Calculated properties

formula  space group  system  method  density of states within about 0.2 eV of the Fermi energy [states/eV per atom]
WAgCu  I4mm  (100) surface, 10.9 Å film  r2SCAN meta-GGA  0.596
LaCoPdP2  P4/nmm  (110) surface, 8.2 Å film  HSE12  0.370